Computed values

Ti5S4 [I4/m] / PET-OMat-S (machine-learned potential) / elastic tensor component C44 60.84 GPa / isotropic Poisson ratio (VRH) 0.269 / speed of sound (longitudinal, polycrystalline) 6.436 km/s / transverse wave speed c_T in a polycrystalline solid 3.620 km/s / θ_D from the mean sound velocity 470.3 K
InBP2 [R3m] / HSE06 / theoretical bandgap 0.51 eV
W3CrB4 [P1], Ga substituting for B (site 4 of 4), 1 in 16 / PET-MAD-S 1.6 (machine-learned potential) / substitution energy E_sub 2.59 eV
Ga8PAs6Sb [Cm] / MACE-MPA-0 (machine-learned potential) / enthalpy of formation -0.32 eV per atom
Hf2VSe3Te3 [Cm] / HSE06+D3(BJ) / magnetic moment 0.17 μB per atom
Ti2HfTe6, neutral hafnium vacancy defect in a sheet, relative to the pure elements, supercell of 36 atoms / WC (remark: doubtful: it includes the strain energy of another functional's geometry) / ΔE_f 4.38 eV
V6W5Mo [C2/m] / r²SCAN+SOC / DOS near E_F (about ±0.4 eV) 0.887 states/eV per atom
V3ScB8 [P6/mmm], neutral boron vacancy defect (site 1 of 2), 48 atoms per supercell / HSE06 / DOS near E_F (about ±0.4 eV) 0.244 states/eV per atom